Computed values

O-vacancy defect in low-density a-InGaZnO4 (4.75 g cm⁻³), site average by DD-PBE0 (remark: a learned potential made the glass; not checked against measurements) -> lowest single-hop barrier, charge +2, vacancy moving 0.70 eV